First-principles data

orthorhombic Rh2Ge [Pnma]
functional: G0W0@r2SCAN
lifetime of electrons at 2 eV by G0W0: 6.1 fs
inelastic mean free path of electrons at 2 eV by G0W0: 2.8 nm
inelastic mean free path of electrons at 5 eV by G0W0: 1.4 nm
lifetime of holes at 2 eV by G0W0: 3.1 fs
inelastic mean free path of holes at 2 eV by G0W0: 0.5 nm

orthorhombic MoCr3 [Cmcm]
functional: G0W0@r2SCAN
lifetime of electrons at 2 eV by G0W0: 11.9 fs
inelastic mean free path of electrons at 2 eV by G0W0: 2.8 nm
inelastic mean free path of electrons at 5 eV by G0W0: 1.0 nm
lifetime of holes at 2 eV by G0W0: 14.2 fs
inelastic mean free path of holes at 2 eV by G0W0: 3.4 nm

cubic ScCoGa3 [Pm-3m]
functional: G0W0@r2SCAN
lifetime of electrons at 2 eV by G0W0: 7.4 fs
inelastic mean free path of electrons at 2 eV by G0W0: 1.83 nm
inelastic mean free path of electrons at 5 eV by G0W0: 0.7 nm
lifetime of holes at 2 eV by G0W0: 4.0 fs
inelastic mean free path of holes at 2 eV by G0W0: 0.7 nm

NbMo7 [Fm-3m]
functional: G0W0@r2SCAN
lifetime of electrons at 2 eV by G0W0: 5.5 fs
inelastic mean free path of electrons at 2 eV by G0W0: 3.2 nm
inelastic mean free path of electrons at 5 eV by G0W0: 0.8 nm
lifetime of holes at 2 eV by G0W0: 3.8 fs
inelastic mean free path of holes at 2 eV by G0W0: 2.0 nm